isolated ruthenium adatom on an unsupported 2H-WS$_{2}$ monolayer / r²SCAN+rVV10 (remark: such values missed their lab check) / E(+/0) - E$_{VBM}$ 0.52 eV / E$_{CBM}$ - E(+/0) 1.46 eV / vacuum-aligned ε(+1/0) -5.43 eV / E(0/−) - E$_{VBM}$ 1.77 eV / E$_{CBM}$ - E(0/−) 0.20 eV / vacuum-aligned ε(0/-1) -4.18 eV